Simulation summary

HSE gives ZnCdHg2Te4 [P-42m] a calculated band gap of 0.8 eV. HSE gives SrAgSi3 [I4mm] (+2.4% biaxial strain in the (110) plane, other dimensions held) a calculated band gap of 0.0 eV.